Computed values

[DFT-r2SCAN] crystalline InAlP₂ (P-4m2) with 3.4×10²⁰ cm⁻³ of Cd impurities at 3.12% In-site occupancy, ordered alloy, neutral dopants in a periodic supercell, undoped r2SCAN lattice parameters, without SOC (remark: not checked against measurements): energy of the conduction valley at 0.21 of the way from Γ to Z relative to the band edge (undoped host) = 0.133 eV, change on doping in the energy of the conduction valley at 0.21 of the way from Γ to Z relative to the band edge = 0.000 eV, energy of the conduction valley at R relative to the band edge (undoped host) = 0.264 eV, change on doping in the energy of the conduction valley at R relative to the band edge = 0.000 eV